Computed values

| compound | symmetry | system | method | remark | result | measured |
|---|---|---|---|---|---|---|
| half-Heusler CoSbTi | - | - | HSE | - | computed smallest valence-to-conduction band separation at the same k-point 2.39 eV | - |
| OReTi3(110) surface | Cmcm | - | r²SCAN | perhaps lowered by a distortion | surface energy γ 1.8 J m-2 | - |
| LiB26N26 | P-3 | - | r2SCAN+D4 | - | volume per atom 9 Å^3/atom | - |
| Ga2Nd2O7Sr(113) surface | P4_2/mnm | - | r²SCAN | - | surface energy γ 1.5 J m-2 | - |
| Cu7S4(111) surface | P-43m | - | r²SCAN | - | surface energy γ 0.3 J m-2 | - |
| CsCu2NbS2Se2 | Ama2 | - | r2SCAN+rVV10 | - | flatness of the Wulff construction 2.01; surface area fraction of the dominant form on the equilibrium crystal shape 48 %; Wulff-averaged surface energy 0.39 J m-2 | - |
| Ca2O4Zr(001) surface | Pbca | - | r²SCAN | on (001), nearest to O | r2SCAN H2* dissociation barrier 0.18 eV; activation barrier Ea for dissociative adsorption of H2(g) calculated with the r2SCAN functional 0.03 eV; energy of the H2 dissociation transition state with the r2SCAN functional 0.03 eV | - |
| Ge2Ir24O3 | P-1 | - | r²SCAN | - | volume per atom 14 Å^3/atom | - |
| CaCo2La2O12Si3 | I4_1/acd | - | r2SCAN+U | the magnetic order is undecided | maximum local magnetic moment 2.64 μ_B; saturation magnetisation μ_0M_s 0.00 T; E(lowest non-FM order) − E(FM) -1 meV per magnetic atom | - |
| K6Bi2O | Amm2 | (013) surface | r2SCAN+rVV10 | - | surface energy γ 0.3 J m-2 | - |
| Ga15NiO40ScSn7(101) surface | Pm | ISPIN = 1 | r²SCAN | - | surface energy γ 1.1 J m-2 | - |
| Lu2ReRu3 | P6_3/mmc | - | r²SCAN | - | crystal density 13.48 g cm⁻³; energy above the convex hull of competing phases -1 meV per atom; cohesive energy Ec 6.18 eV/atom; DOS at the Fermi level 0.73 per eV per atom | - |
| Ba7CaAl12GeO24 | R3m | - | r²SCAN | - | enthalpy of formation -3.1 eV/atom | - |
| InSb9Sr11 | Iba2 | - | r2SCAN+rVV10 | - | crystal density 5.04 g cm⁻³; energy above the convex hull of competing phases -29 meV per atom; cohesive energy Ec 3.57 eV/atom | density 5.086 g/cm³ (orthorhombic, 120 K, X-ray density) |
| Al2GaInN8Sn2Zn2 | Pc | - | r2SCAN+rVV10 | - | G-modulus 83 GPa; E-modulus 215 GPa | - |
| Al3F11H4Rb6 | P4/mmm | - | r²SCAN | - | G-modulus 17 GPa; E-modulus 42 GPa | - |
| AsGa2SbTe2Zn2 | Pm | - | r2SCAN+rVV10 | - | volume per atom 27 Å^3/atom | - |
| CdHfMgPd2 | C2/m | - | r²SCAN | - | enthalpy of formation -0.6 eV/atom | - |
| Ag9Ba10Te15 | Cm | - | r²SCAN | - | volume per atom 36 Å^3/atom | - |
| Al2CaLi2MgN4 | P-1 | - | an estimate of Ce³⁺'s light (r2SCAN+U ΔSCF and a learned potential's force constants, scaled to measurement) | - | estimated Ce³⁺ 5d→4f emission energy 1.63 eV | - |
| HgMg2Se5Zn2 | I-4m2 | - | the study of doping limits (r2SCAN+rVV10, against HSE06's band edges) | - | E_CBM − E_pin for n-type doping 0.19 eV; p-type doping limit relative to the valence band maximum -0.01 eV; doping limit (lesser of n-type and p-type) -0.01 eV | - |
| O3PdSr2(111) surface | Pmm2 | - | r2SCAN+rVV10 | may be polar | surface energy γ 1.3 J m-2 | - |
| Ca3N2 | C2/m | - | r²SCAN | - | enthalpy of formation -0.9 eV/atom | Ca3N2 (Ia-3): formation enthalpy -434 kJ/mol, or -0.9 eV/atom |
| Al3FeO8Zn2 | R-3m | - | r2SCAN+U | - | net magnetization 0.0 Bohr magnetons per atom | - |
| SrAs | P-62m | - | r²SCAN | - | volume per atom 31 Å^3/atom | - |
| Bi2MoO6 | C2 | - | r2SCAN+D4 | - | energy cost of exfoliation per unit area (ΔE_exf) 43.4 meV/Å^2; non-dispersion part of the exfoliation energy 28.9 meV/Å^2 | - |
| Fe5SnY | P4/nmm | - | r²SCAN | - | G-modulus 45 GPa; E-modulus 117 GPa | - |
| Ga3Si10Th8Zn5 | P3m1 | - | r²SCAN | - | crystal density 8.16 g cm⁻³; energy above the convex hull of competing phases 42 meV per atom; cohesive energy Ec 4.83 eV/atom; DOS at the Fermi level 0.47 per eV per atom | - |
| Bi9CsTe6Y12 | P-31m | - | r2SCAN+rVV10 | - | crystal density 6.20 g cm⁻³; energy above the convex hull of competing phases 66 meV per atom; cohesive energy Ec 4.50 eV/atom; DOS at the Fermi level 0.15 per eV per atom | - |
| monoclinic CoGe(31-1) surface | C2/m | slab: large | RPBE | - | RPBE adsorption energy of SH -0.83 eV; RPBE adsorption energy of NH3 -0.57 eV; E_ads(SH) − E_ads(NH3) (RPBE) -0.26 eV | - |
| F2HLi | R-3m | - | G0W0 from r2SCAN | - | minimum direct gap from r²SCAN-based G₀W₀ 13.92 eV; difference between the direct and fundamental band gaps (G0W0 from r2SCAN) 0.02 eV | - |
| As2GaInP2SnZn | P-42_1m | - | r2SCAN+rVV10 | - | enthalpy of formation -0.3 eV/atom | - |